Calculated properties

## cubic Y2O3, neutral interstitial hydrogen (H_{i}), yttrium-rich, 40 atoms/cell
DFT-PBEsol results
defect formation energy: 2.06 eV

## Mg2CdZnO4 (space group P3m1), neutral Mg-on-Cd antisite, 32-atom cell, from the pure elements
MS2 results
remark: doubtful: it includes the strain energy of another functional's geometry
defect formation energy: -3.75 eV